[ωB97M-V//ωB97X-D3(BJ)] the gas-phase dissociation MgH(iPr) → MgH + iPr (remark: not checked against measurements): 0 K bond dissociation energy = 2.22 eV
[ωB97M-V//ωB97X-D3(BJ)] gas-phase dissociation Mo(EtCp)(CO)2(NO)⁺ → Mo(EtCp)(CO)(NO)⁺ + CO (remark: not checked against measurements; far from the other functionals; the double hybrid and the other functionals disagree): dissociation energy D_0 = 1.40 eV
[HSE06-D3(BJ)//r2SCAN+rVV10] Si(100)-2×1 covered by NH2 and H (one each per dimer), same-side NH2 arrangement along the dimer row, reaction N-H* + SiMe3(NMe2) → N-SiMe3* + HNMe2 (first ligand exchange), slab model with a 1.18 nm² lateral cell (remark: r2SCAN+rVV10 missed its lab check on barriers): energy barrier measured from the adsorbed state = 1.26 eV, saddle-point energy relative to the separated reactants = 0.70 eV, E_a,rev (from adsorbed products) = 1.57 eV, effective energy barrier including the desorption step (largest climb from any state to any later state) = 1.26 eV
[r2SCAN+rVV10] single W atom adsorbed on monolayer MoSe2, unreacted adsorbed state (remark: this method missed its lab check; rests on an intact structure that is metastable against reacting with the surface): E_b = E_slab + E_atom − E_slab+atom = 1.58 eV
[PBE0-D3(BJ)//ωB97X-D3(BJ)] gas-phase reaction e + AsN → N⁺ + As + 2e, parent molecule: arsenic mononitride: thermodynamic threshold energy at 0 K = 19.22 eV
[LC-ωPBE-D3(BJ)/SMD//B3LYP-D4] the aqueous oxidation of the Si-H bond of SiH-H on an edge of a ten-atom cage cut from silicon and capped with H, as on a (100) face (a cluster model of silicon) by H2O2, 3 further explicit waters, etchant at 1 mol/L, multistep oxidation (remark: this method missed its lab check; in ωB97M-V/SMD it lies below a neighboring minimum, so is no barrier from that side): ΔG‡(TS1) relative to separated reactants (Si–O formation + 2 H transfers, 25 °C) = 106.1 kJ mol⁻¹
[r2SCAN on r2SCAN+rVV10 geometries] Y-for-Hf substitution at the (010)-plane 180° ferroelectric domain wall in o-phase (Pca2_1) HfO2, with the tetragonal pattern reversed and the polar layers in register, which is locally Pbca, charge -1, defect at (0, 0, 0) of the non-polar parent's cell, one defect per 53 Å² of wall, wall moving with oxygen staying in its cation tetrahedron (remark: not checked against measurements; uncorrected for its images' field, which can attract the wall): activation energy of the single wall step that crosses the defect, taken in the easier direction = 1.924 eV, energy barrier for the DW to step through the point defect, hard direction of motion = 1.958 eV, overall migration barrier of the domain wall past the defect in the easier direction = 2.244 eV, ΔE_barrier for the DW to pass the defect, overall, harder direction = 2.285 eV
[r²SCAN] N on O's site in amorphous In-Ga oxide (In:Ga = 2:1), at an O site originally bonded to Ga at 1.87 Å, Ga at 1.89 Å, In at 2.41 Å, In at 2.47 Å, Fermi level at the conduction band minimum, against ½N2 and ½O2 (remark: a learned potential made the glass; not checked against measurements, and a related check on crystals missed; a single hole may be bound too weakly; one site in one model; a lower form of another sort isn't counted): E_f (q = 0) = 4.61 eV
[RPBE + Boltzmann transport with electron-phonon scattering] Al2PdLi in Fm-3m (remark: the same calculation in r2SCAN missed its lab check): resistivity due to electron-phonon scattering at 295 K = 6.49 micro-ohm cm, electron mean free path λ at 295 K, from the ρλ product and the phonon-limited resistivity = 17.0 nm
[r²SCAN] anatase TiO2, Si–vacancy pair moving on the Ti sublattice, path: the lowest for long-range travel along one line, charge -4 (remark: not checked against measurements): migration energy barrier = 2.26 eV
[a mean-field microkinetic model on optB88-vdW//rev-vdW-DF2 (worse than guessing on published processes)] thermal ALD of Mo on Mo(321) from Mo((CH3)3CN)2(N(CH3)2)2, then O3, doses: 10 Pa for 2 s then 100 Pa for 10 s, with 5 s purges (remark: this model missed its lab check; every site acts as a step edge in the model; the model has no sink for the precursor's carbon, so any that stays limits growth; no sign that the precursor is stable; saturation is unsure, as dense layers rebuild the surface): upper temperature limit of the ALD window (scanned from 50 to 400 °C) = 400 °C
[CCSD(T)//ωB97X-D3(BJ)] gaseous NiHCl, name: chlorohydridonickel (remark: not checked against measurements): vertical ionization energy = 11.12 eV, IE_ad (rearranged cation structure) = 8.18 eV, vertical first electron affinity = 2.39 eV, adiabatic electron affinity E_ea = 2.57 eV, vertical detachment energy (VDE) of the anion = 2.65 eV
[ωB97M-V//ωB97X-D3(BJ)] gaseous IrHCl⁺, cation of: chlorohydridoiridium: ground state multiplicity M = 3
[r2SCAN (VASP)] Ge in P63/mmc, Ge-site Pb substitution at the I3 (T2) fault lying in the (0001) plane, q = 0, with respect to the same defect in the bulk (remark: not checked against measurements): E_seg (hexagonal stacking, 1.2 Å from the fault midplane) = 0.002 eV, relative energy of the site with local cubic stacking at a distance of 2.1 Å from the middle of the fault = 0.043 eV, relative energy of the site with local cubic stacking at a distance of 4.5 Å from the middle of the fault = 0.045 eV, E_seg (hexagonal stacking, 5.3 Å from the fault midplane) = 0.008 eV, E_seg (hexagonal stacking, 11.1 Å from the fault midplane) = -0.002 eV
[r2SCAN on r2SCAN+rVV10 geometries] OH-terminated amorphous Al2O3 (7.2 OH nm⁻²), Br atom (bonded to Hf, and to Al of the surface) of intact adsorbed HfBr4, adsorption density 0.90 nm⁻² (remark: one small patch, and a learned potential made the glass; the surface is metastable, as it has a lower form; a bond of the surface opens): Bader atomic charge q(Br) in the electronic ground state = -0.69 e, final-state Bader charge of Br, including the core-hole charge = 0.04 e, core-hole-induced increase in the adsorbate's Bader electron count (overestimates CT) = 0.15
[ωB97M(2)//PBE0-D3(BJ)] gas-phase reaction Co(acac)(cod) → Co(cod) + acac, acac: acetylacetonato, cod: 1,5-cyclooctadiene (remark: not checked against measurements; far from the other functionals; a ground state's spin is unsure): reaction enthalpy for bond cleavage at 298 K = 372.5 kJ mol⁻¹
[LAK ΔSCF on r2SCAN geometries] amorphous InGaZnO4 of low density (5.53 g/cm³), O atom (neighbours In at 2.11 Å (which has 6 O), In at 2.16 Å (6 O), In at 2.17 Å (6 O), In at 2.21 Å (6 O)), defect-free, quenched sample 6 (remark: not checked against measurements; a learned potential made the glass): O 1s core-level binding energy shift relative to the O average in the defect-free film = -0.13 eV
[RPBE on rescaled r2SCAN geometries] RhSi in P213, isolated [100] nanowire with a diameter of 1.15 nm, made, longitudinal transport at 300 K, one 38-atom Rh19Si19 unit per period (remark: not checked against measurements): conductance in the ballistic limit = 3.90 G₀, ballistic Landauer conductance per cross-sectional area G/A = 0.283 ×10¹⁵ S/m², ballistic conductance per unit area relative to bulk = 2.77, CRTA conductivity divided by the bulk value at identical τ = 1.82
[ωB97M-V//r2SCAN+rVV10] amorphous SiO2 surface with an OH density of 4.1 nm⁻², reaction O-H* + O-Zr(C5H5)(NMe2)2* → (O)2Zr(C5H5)(NMe2)* + HNMe2 (later ligand exchange; following O-H* + ZrCp(NMe2)3 → O-Zr(C5H5)(NMe2)2* + HNMe2; the grafted Zr is bonded to one O of the surface), slab model with a 1.45 nm² lateral cell (remark: r2SCAN+rVV10 missed its lab check on barriers; one patch of a glass that a learned potential made): E_a = 0.49 eV, E_a,rev (from adsorbed products) = 1.08 eV, effective energy barrier including the desorption step (largest climb from any state to any later state) = 0.64 eV
[a collision-limit estimate on CCSD(T)//PBE0-D3(BJ)] gas-phase reaction SnMe3(OiPr) → SnMe3 + OiPr (remark: not checked against measurements): upper-limit estimate of log10(k_∞ / s⁻¹) at T = 200 °C = -20.5, upper-limit estimate of log10(k_∞ / s⁻¹) at T = 300 °C = -13.6, upper-limit estimate of log10(k_∞ / s⁻¹) at T = 400 °C = -8.7
[rev-vdW-DF2] CHNH2* on Si/Ti-terminated Ti5Si3(0001) (remark: the program warned about an electronic state): q_ads (Bader) = -0.92 e, work-function difference between the surface with and without the adsorbate, one adsorbate per 1.44 nm² = -0.41 eV, highest harmonic vibrational frequency of the adsorbate = 3442 cm^-1
[r2SCAN+rVV10//rev-vdW-DF2] SiF4 surface species on a NbSi2(10-12) slab with silicon termination (remark: the same calculation in rev-vdW-DF2 missed its lab check on binding energies): adsorption free energy in the harmonic approximation at 200 °C and 10 Pa = 0.81 eV, adsorption free energy in the harmonic approximation at 300 °C and 10 Pa = 1.02 eV, adsorption free energy in the harmonic approximation at 400 °C and 10 Pa = 1.22 eV
[LAK on r2SCAN geometries] a-Ga-Zn-O (cation ratio Ga:Zn = 1:5), Zn atom (neighbours O at 1.92, 2.04, 2.05 and 2.07 Å; nearest metal Zn at 2.84 Å; 3.98 Å from the defect) at an O vacancy (charge +1; the missing O was bonded to 1 Ga and 2 Zn; nearest metals Zn at 1.7 Å, Zn at 1.8 Å, Ga at 2.5 Å, Zn at 2.7 Å and Zn at 2.8 Å) (remark: a learned potential made the glass; this form is never the stable one in HSE06): N_s↑ − N_s↓ in the atom's PAW sphere = 0.002 electrons, p contribution to the atom's net spin in its projector augmented-wave (PAW) sphere = 0.000 electrons, net spin of d character in the atom's projector augmented-wave sphere = 0.002 electrons
[r2SCAN+rVV10] individual Mo atom on a free-standing 1H-WS2 membrane with a defect cut from its upper face by removing one W and three S atoms bonded to it, adsorption minimum, atom coming from beneath the sheet: net Bader charge of Mo = 0.86 e, site-projected moment of Mo (Hirshfeld scheme) = 0.00 μ_B, total magnetic moment = 0 μ_B, nearest-neighbour Mo–S distance = 2.35 Å, nearest-neighbour Mo–W distance = 2.98 Å
[ωB97M-V//ωB97X-D3(BJ)] reaction Ir(OH)⁺(g) → Ir⁺(g) + OH(g) (remark: not checked against measurements; a ground state's spin is unsure): dissociation energy D_0 = 3.52 eV
[B2GP-PLYP-D3(BJ)//ωB97X-D3(BJ)] gas-phase dissociation SnMe3(OCH2CF3) → SnMe2(OCH2CF3) + CH3 (remark: not checked against measurements): 0 K bond dissociation energy = 2.90 eV
[r2SCAN+rVV10] Hf0.5Zr0.5O2 in the polar orthorhombic Pca2_1 structure with V replacing 12.5% of the cations and 3.12% of the cation sites left empty for charge compensation, no applied stress, one SQS realization with cell contents Zr14Hf13V4O64 (remark: not checked against measurements; uncertain, as one strain is very soft): Hill bulk modulus, B_H = 92 GPa, Hill-averaged shear modulus = 44 GPa
[optB88-vdW//r2SCAN+rVV10] Cu (111), bare, tetrakis(dimethylamido)hafnium adsorbed on a full inhibitor layer of trichloro(propyl)silane (bound by Si(nPr)Cl3 → SiC3H7Cl2* + Cl*; 2.0 per nm²), less one molecule per cell,, 1.48 nm² of surface per supercell (remark: not checked against measurements): adsorption energy of the intact molecule, negative when bound = -1.54 eV
[r2SCAN+rVV10] SiH2(NEt2)2 adsorbed on hydroxylated monoclinic ZrO2(-111), with 4.5 bridging OH per nm², adsorbed without dissociation, 0.75/nm² (remark: a bond of the surface opens): adsorption-induced deformation energy of the surface = 1.00 eV, adsorbate preparation energy = 1.70 eV, adsorbate-slab interaction energy, excluding deformation energies = -4.50 eV, ΔE_c,nl on adsorption (nonlocal dispersion term) = -0.88 eV
[LAK on r2SCAN geometries] a-In-Zn-O (cation ratio In:Zn = 1:1), 36 In atoms, defect-free quenched configuration #1 (remark: such values missed their lab check, which had only other elements; a learned potential made the glass): absolute indium-115 quadrupolar coupling C_Q averaged over all indium atoms = 202 MHz, mean absolute ¹¹⁵In C_Q of the 16 InO5 sites = 228 MHz, mean absolute ¹¹⁵In C_Q of the 18 InO6 sites = 160 MHz
[r2SCAN with semicore states] a-InGaZnO (In:Ga:Zn = 5:1:6), Zn atom (bonded to 4 O at 1.86 to 2.19 Å), defect-free quenched configuration #1 (remark: such values missed their lab check; a learned potential made the glass): ⁶⁷Zn quadrupole coupling C_Q (eQV_zz/h) = 38.1 MHz
[B2GP-PLYP-D3(BJ)//ωB97X-D3(BJ)] gas-phase dissociative electron attachment e⁻ + SiMe(SiH3) → SiMe + SiH3⁻ (remark: not checked against measurements): thermodynamic threshold energy at 0 K = 1.29 eV